{"formula": "SrAgF5", "sg": "C2/c", "xc": "r2SCAN meta-GGA", "m_h* (⊥ bc plane) [m_e]": 1.0, "effective hole mass along the crystallographic c axis [m_e]": 2.1, "hole effective mass along [010] [m_e]": 18}
{"formula": "V₂RhPt₃", "sg": "Pmm2", "xc": "r2SCAN meta-GGA", "shear modulus of elasticity [GPa]": 112, "elastic modulus [GPa]": 291, "Poisson's ratio σ": 0.31, "theoretical density [g/cm³]": 15.3, "bulk modulus −V(∂P/∂V) [GPa]": 251, "universal elastic anisotropy (A_U)": 1.1}
{"formula": "NaNiRuF₆", "sg": "C2/m", "xc": "r2SCAN+U", "average spin moment per Ru atom including induced moments [μB]": 1}
{"formula": "Sr3LaAs3", "sg": "P213", "xc": "r2SCAN+rVV10", "electron DOS effective mass [m_e]": 2.1, "effective density of states in the conduction band at 300 K [cm⁻³]": 7.7e+19, "energy of the next conduction band above the lowest one [eV]": 0.00, "m_h [m_e]": 0.47, "density of states effective mass of holes [m_e]": 0.89, "VB effective density of states at 300 K [cm⁻³]": 2.1e+19}